| Compound | Symmetry | System | Method | Remark | Result |
|---|---|---|---|---|---|
| Ag₅Pd₇ | Pmm2, No. 25 | Pt_{Pd} (site 1 of 5), 1 in 21 | r2SCAN | - | DOS within ~0.4 eV of EF 0.756 states/eV per atom |
| Y3PtAu2In3 | P31m | neutral Y-on-In antisite, 27-atom cell, from the pure elements | LDA | doubtful: it includes the strain energy of another functional's geometry | ΔEf 0.17 eV |
| BiK₂RbI₆ | R3, No. 146 | Sn_{Bi}, 1 in 4 | HSE06 | - | calculated largest energy gap near the Fermi level 2.074 eV; calculated energy gap between occupied and unoccupied states 0.602 eV; net μ_spin per cell 1 μ_B; maximum spin magnetic moment on a single atom 0.222 μ_B |
| ordered W₀.₅Mo₁.₅N | P4̄m2, No. 115 | neutral V_{Mo} (site 2 of 3), 24-atom cell, from the pure elements | r²SCAN+SOC | doubtful: it includes the strain energy of another functional's geometry | ΔEf 1.24 eV |
| NiVLaP₂ (100) | I4̄m2, No. 119 | 7.6 Å film | optPBE-vdW | - | net magnetization 0.36 μB/atom |
| Ni₃Cr | P6₃/mmc, No. 194 | neutral V_{Ni}, 24-atom cell | vdW-DF-cx | - | DOS within ~0.4 eV of EF 1.319 states/eV per atom; spin polarization P close to the Fermi level 0.14 %; net μ_spin per cell 0.117 μ_B; maximum spin magnetic moment on a single atom 2.217 μ_B |
| TiYSi₂O₇ | C2, No. 5 | - | evGW0@r²SCAN | doubtful | calculated largest energy gap near the Fermi level 4.045 eV |
| Cu₅Mg | F4̄3m, No. 216 | neutral V_{Cu} (6-fold site), 48-atom cell | PBEsol | - | DOS within ~0.4 eV of EF 0.357 states/eV per atom |